crystal, theory, remark, E_seg relative to the most stable bulk Ru site (negative = bound) [eV]
C diffusion along the (10-13)[1-210] symmetric tilt grain boundary in hcp Ru, r2SCAN, this method missed its lab check, -1.33